Calculations on Al substituting for Si (4-fold site) in SrRuSi3 [I4mm] (1 in 27) with r2SCAN+D3(BJ)-ATM yield a substitutional energy of 0.17 eV.
With GGA-PBEsol, we obtain for Lu2ZrTiO7 [Imma, no. 74] (remark: doubtful: the cell and its end members may not have kept one structure) a ΔE_mix vs. Fd-3m Lu2Ti2O7 and Fd-3m Lu2Zr2O7 of 1.907 meV per atom.